Computed values

formula & space group & case & functional & theoretical E_gap [eV] & measured \\
\hline
triclinic FrTlSn2Po6 & P1 & - & r²SCAN & 0.57 & - \\
CsLiHgS2 & I-4m2 & - & r2SCAN+rVV10 & 1.69 & - \\
SnF3 & R-3 & - & PBE & 2.95 & - \\
LiSn2Te3 & C2/c & - & r²SCAN & 0.00 & - \\
trigonal Pb2ZnF6 & P-3m1 & - & PBE0 & 6.32 & - \\
Th4AsP2 & I-42d & - & HSE06 & 0.00 & - \\
trigonal CsLi2LaAs2 & P-3m1 & - & HSE06 & 1.44 & - \\
NiPdP2S2 & P21 & - & r²SCAN & 0.56 & - \\
orthorhombic LuHf2TaO8 & Cmc2_1 & start: r²SCAN & GW (G₀W₀@r2SCAN) & 6.06 & - \\
Ba2YbWO6 & Fm-3m & - & HSE06 & 0.72 & - \\
hexagonal Ba2PbI6 & P-62m & - & HSE06+D3 & 3.08 & - \\
tetragonal CuMnF6 & I4/mmm & - & r²SCAN & 0.27 & - \\
tetragonal BaO2 & I4/mmm & - & GW (G₀W₀@HSE06) & 5.22 & - \\
orthorhombic KBa2ScTe4 & Cmmm & - & r²SCAN & 1.47 & - \\
trigonal SnO2 & P-3m1 & - & DD-r2SCANH with spin-orbit coupling & 4.87 & SnO2 (phase not stated): band gap 3.5 eV (approximate value, undoped n-type) \\
T2-Mo5SiB2 & - & - & PBE & 0.00 & band gap 0 eV (Mo5SiB2 type (T2 phase), a metal, no gap) \\